Simulation summary

[r2SCAN] tetragonal LaIrAuGa2 (P4/nmm): N_5d(EF) of La in states/(eV·La atom) = 0.86, N_4f(EF) of La in states/(eV·La atom) = 0.10, N_5d(EF) of Ir in states/(eV·Ir atom) = 0.61, N_5d(EF) of Au in states/(eV·Au atom) = 0.12, N_4s(EF) of Ga in states/(eV·Ga atom) = 0.053, N_4p(EF) of Ga in states/(eV·Ga atom) = 0.59
[r2SCAN + spin-orbit coupling] trigonal NaPbYCl6 (P-31c): spin splitting ΔEVB = 0.00 meV, coefficient α of the SOC-induced valence-band spin splitting = 0.00 eV Å, conduction-band spin splitting = 0.00 meV, CB spin-splitting coefficient α = 0.00 eV Å
[r2SCAN] monoclinic Pd2Zn3Al (C2/c): shear modulus μ = 37.8 GPa, elastic modulus = 104 GPa, transverse contraction ratio = 0.38, mass density = 8.61 g cm⁻³, bulk modulus = 143 GPa, universal anisotropic index = 9.8
[r2SCAN] SrScGe (P4/nmm): imaginary part of the interband dielectric function at 0.5 eV = 10, imaginary part of the interband dielectric function at 0.75 eV = 9.0, imaginary part of the interband dielectric function at 1 eV = 9.8, imaginary part of the interband dielectric function at 1.25 eV = 6.7, imaginary part of the interband dielectric function at 1.5 eV = 8.3, imaginary part of the interband dielectric function at 2 eV = 16